We ran r²SCAN on the F-43m CdTe host with sodium incorporated at 3.12% of the cadmium lattice positions (4.5×10²⁰ cm⁻³) (ordered neutral dopants, r2SCAN+rVV10 lattice parameters of the pristine host, spin-orbit coupling neglected) (remark: the same calculation in HSE06 missed its lab check) and found that its computed ΔEg (undoped host, same hole density, jellium background) is 0.014 eV, its blue shift of the absorption edge of the undoped host at the same hole concentration in jellium is 0.261 eV, its Drude effective mass of the pure host with as many valence-band holes on a homogeneous negative background is 0.617 m₀ and its unscreened ħω_p (undoped host, same hole concentration in jellium) is 1.00 eV.
We ran HSE06 on r²SCAN geometries on the F-43m BP host with silicon incorporated at 1.56% of the phosphorus lattice positions (6.7×10²⁰ cm⁻³) (periodically repeated neutral dopants, lattice constants fixed at the undoped r2SCAN values, no SOC) (remark: this method missed its lab check) and found that its computed ΔEg (undoped host, same hole density, jellium background) is -0.015 eV, its Drude effective mass of the pure host with as many valence-band holes on a homogeneous negative background is 0.394 m₀ and its unscreened ħω_p (undoped host, same hole concentration in jellium) is 1.53 eV.
When the F-43m SiGe host with beryllium incorporated at 3.12% of the germanium lattice positions (7.3×10²⁰ cm⁻³) (ordered alloy, periodically repeated neutral dopants, lattice constants fixed at the undoped r2SCAN values, no SOC) is calculated with LAK on r²SCAN geometries (remark: the same calculation in HSE06 missed its lab check), the computed ΔEg (undoped host, same hole density, jellium background) is 0.030 eV, the Drude effective mass of the pure host with as many valence-band holes on a homogeneous negative background is 0.365 m₀ and the unscreened ħω_p (undoped host, same hole concentration in jellium) is 2.35 eV.
When the F-43m CdTe host with chlorine incorporated at 3.12% of the tellurium lattice positions (4.5×10²⁰ cm⁻³) (ordered neutral dopants, r2SCAN+rVV10 lattice parameters of the pristine host, spin-orbit coupling neglected) is calculated with r²SCAN (remark: the same calculation in HSE06 missed its lab check), the computed band-gap change ΔEg for jellium electron doping of the pure host to the same carrier concentration is -0.011 eV.